Zr_Al in CuAl2 (copper dialuminide) (space group I4/mcm, tetragonal) was studied in r2SCAN (remark: not checked against measurements), where its Zr impurity formation energy, referenced to bulk Zr and bulk Al equals -0.72 eV.
Ta on Si's site in CoSi2 (space group Fm-3m) was studied in optB86b-vdW on r2SCAN geometries (remark: not checked against measurements), where its Ta impurity formation energy, referenced to bulk Ta and bulk Si equals 0.51 eV.